InGa2Al3P6 (space group P31m) by r²SCAN+D3(BJ) -> volume 21.0 Å3/atom
HfZrSi2O8 (space group Pmmm) by HSE06 hybrid DFT -> calculated Eg (direct) 3.606 eV